Computed values

## Hf-O bond scission by aqueous HF$_2$⁻ in HfF$_3$-OSi(OH)$_3$ (a model cluster for Hf silicate), with 3 extra explicit water molecules and 1 M etchant, route where the new group first attaches to the metal
ωB97M-V/SMD//B3LYP-D4 results
remark: this method missed its lab check; the metal has fewer neighbors than in many solids, so may react far more easily than its film; the metal may hold too few waters; ωB97M-V's barriers on metals are below measured ones; forms with a further bridge, which can be much lower, were left out
electronic part (gas phase) of the Gibbs activation barrier at 25 °C: 8.9 kJ/mol
solvation contribution to the Gibbs free energy of activation (implicit solvent, 25 °C): 30.4 kJ/mol
zero-point vibrational energy (ZPVE) contribution to the Gibbs energy of activation at 25 °C: 2.0 kJ/mol
ΔH‡_thermal (25 °C, excl. ZPE): -0.1 kJ/mol
entropic barrier −TΔS‡ at 25 °C: -1.1 kJ/mol

## gas-phase dissociative ionization e⁻ + AlMe2(NiPr2) → AlMe(NiPr2) + CH3⁺ + 2 e⁻
ωB97M-V//ωB97X-D3(BJ) results
remark: not checked against measurements
thermochemical threshold at 0 K: 13.43 eV